DFT results

crystal; case; theory; remark; result
P6₃/mmc Mg(101̄1)/P2/c MgWO₄(110); -; r2SCAN+rVV10; this method failed a lab check: work of separation; work per unit area to separate the interface into two free surfaces 1.66 J m-2
PtSn4 on 4H-SiC(000-1); -; r2SCAN with HSE06 band edges; this method failed its lab check; "electron injection barrier 2.31 eV; hole injection barrier 0.82 eV"
Pnma NaMgF₃(010)/P2/c Lu₂WO₆(100) heterojunction; -; r2SCAN+rVV10 with HSE06 band edges; -; "valence band step from Lu₂WO₆ to NaMgF₃ -2.12 eV; conduction band step from Lu₂WO₆ to NaMgF₃ 2.74 eV"
Ta(110)/fluorite-type BaF₂(110); -; r2SCAN+rVV10; -; interface spacing 2.29 Å
Fm-3m Al(111) on I41/amd Sn(100); -; r2SCAN+rVV10; -; "work per unit area to separate the interface into two free surfaces 1.21 J m-2; shortest nearest-neighbour distance across the interface 2.85 Å; work function of Al minus that of Sn 0.05 eV"
I4̄2d CdSnAs₂(100)/P4̄m2 InGaAs₂(001) [zincblende (100)] heterojunction, coincidence cell 4; -; r2SCAN+rVV10 with dielectric-dependent hybrid r2SCAN band edges; not checked against measurements; "valence band step from InGaAs₂ to CdSnAs₂ 0.01 eV; conduction band step from InGaAs₂ to CdSnAs₂ -0.39 eV"
Fm3̄m Co₂FeAl(100)/I4̄2m Ag₂ZnSnS₄(001); -; r2SCAN+rVV10; this method failed a lab check: work of separation; work per unit area to separate the interface into two free surfaces 2.16 J m-2
junction between Ga₀.₈₁₂₅In₀.₁₈₇₅As and Ga₀.₆₈₇₅In₀.₃₁₂₅P, strained to GaAs (001); -; HSE06 + spin-orbit coupling; -; "conduction band step from Ga0.8125In0.1875As to Ga0.6875In0.3125P 0.450 eV; valence band step from Ga0.6875In0.3125P to Ga0.8125In0.1875As 0.475 eV; calculated bandgap of Ga0.8125In0.1875As 1.035 eV; calculated bandgap of Ga0.6875In0.3125P 1.960 eV"
Fd-3m TiW(110) [bcc (110)] on Pm-3m Ca3PN(110); -; r2SCAN+rVV10; this method failed a lab check: work of separation; work per unit area to separate the interface into two free surfaces 1.71 J m-2
Pna2₁ MgGeN₂(010)/I4₁/a SrMoO₄(001); -; r2SCAN+rVV10; -; "work per unit area to separate the interface into two free surfaces 1.68 J m-2; shortest nearest-neighbour distance across the interface 1.83 Å; interfacial dipole -0.37 eV"
Pnma LaYO₃(100)/Fm3̄m VN(100); -; r2SCAN+rVV10; "an idealized interface; this method failed its lab check"; "high-frequency (clamped-ion) inverse interface capacitance 0.7 m²/F; extra SiO₂-equivalent thickness with electronic screening only 0.2 Å"
HfB₂ contact to Ge(110); -; r2SCAN with HSE06 band edges; this method failed its lab check; "electron injection barrier 0.39 eV; hole injection barrier 0.26 eV"
Pm3̄m PrHg(100)/Cm InGa₃N₄(010) [wurtzite (11-20)]; -; r2SCAN+rVV10; this method failed a lab check: work of separation; work per unit area to separate the interface into two free surfaces 2.99 J m-2
double-layer Pb₅S₂I₆; -; r2SCAN+rVV10; -; "energy per unit area required to separate the layers 0.214 J m-2; shear stiffness 20.0 GPa/nm; vertical distance between the layers' facing surface atoms 0.323 Å"
F4̄3m AlAs(110)/P4̄m2 AlGaAs₂(112) [zincblende (110)] heterojunction, coincidence cell 2; -; r2SCAN+rVV10; not checked against measurements; "valence band step from AlGaAs₂ to AlAs -0.29 eV; conduction band step from AlGaAs₂ to AlAs 0.01 eV"
C in place of Ge or Si at the interface of Si0.5Ge0.5 on Si(001); 1.69×10¹⁴ per cm²; r2SCAN meta-GGA; the alloy is an ordered stand-in; "E_seg (from bulk Si) -0.05 eV; segregation energy from bulk Si₀.₅Ge₀.₅ -0.21 eV; transfer energy from bulk Si to bulk Si₀.₅Ge₀.₅ 0.17 eV; change in the band discontinuities (Si₀.₅Ge₀.₅ minus silicon) 0.00 eV"